DFT results

With r2SCAN + spin-orbit coupling, we obtain for beta-HgCrO4 a undoped conductivity over relaxation time (900 K) of 0.00022 ×10¹⁸ per Ω m s.